Simulation summary

compound, space group, method, V/N [Å³ per atom]
Al4CuIr2Pt, "C222, no. 21", DFT (r2SCAN), 13.7